First-principles data

SnHf$_3$O$_8$ (P3m1, trigonal), -2% biaxial strain in the (10-10) plane by HSE06@PBE => theoretical band gap 5.56 eV
ordered W$_{0.25}$Mo$_{0.75}$ (Cmmm, orthorhombic) by PET-OMAD-S (machine-learned potential) => lowest optical phonon at the zone centre (negative if imaginary) 102.5 cm⁻¹
ZrO$_2$ (P4$_2$/nmc, tetragonal), +2% uniaxial strain along [110], other dimensions held by GW (G0W0 from PBE) => theoretical smallest direct gap 5.426 eV; vs experiment: ZrO2 (tetragonal, P42/nmc): smallest direct gap 5.87 eV (film, nanostructure, 5 nm layers in Al2O3 nanolaminate, Al2O3 absorption subtracted, optical transmission and reflection)
ZrMoS$_5$ (I4mm, tetragonal), at 4 GPa by PBEsol => density 3.625 g/cm³, mean distance to the nearest neighbour 2.259 Å, shortest distance from S to its first shell of neighbours 2.053 Å, longest distance from S to its first shell of neighbours 2.524 Å, change in volume -34.18 %
Ba2YTaF12 (C222) by AM05 => theoretical band gap 4.81 eV
rock-salt AlN by PBEsol => hole mass (harmonic mean over directions) 0.577 m_e
InGaO3 (R3c), +4.5% uniaxial strain along [0001], other dimensions held by PBEsol => mean electron effective mass 0.16 m_e
IrRhCu$_6$ (P-6m2, hexagonal), +1.6% biaxial strain in the (0001) plane by PBEsol => density of states within about 0.2 eV of the Fermi level 0.921 states/eV per atom, mean in-plane stress, positive in tension 5.371 GPa
TaW2MoSe8 (P3m1), -3.6% biaxial strain in the (0001) plane, other dimensions held by PBE+D3(BJ) => mean distance to the nearest neighbour 2.527 Å, shortest distance from Se to its first shell of neighbours 2.511 Å, longest distance from Se to its first shell of neighbours 2.555 Å
TaNbC (P-3m1, trigonal) by PBEsol => volume 13.7 Å³/atom
Nd2FeHgGe2 (Pnma) by PBE => volume 22.0 Å³/atom
rock-salt TiC by PBE => formation energy -0.91 eV/atom; vs experiment: formation enthalpy -43.9 kcal/mol (cubic face-centered)